Simulation summary

Within PBEsol, CMgSc2 [R-3m, no. 166] is found to have a phonon-limited resistivity at 300 K of 28.1 μΩ cm.

Sc3CuIn3Si2 [P-62m] was studied in r²SCAN, where its phonon-limited resistivity at 300 K equals 38.0 μΩ cm.

Within PBEsol, N2PSTi4 [P-6m2, no. 187] is found to have a phonon-limited resistivity at 300 K of 19.0 μΩ cm.

Within PBEsol, GeSi3Ti2 [C2, no. 5] is found to have a phonon-limited resistivity at 300 K of 11.8 μΩ cm.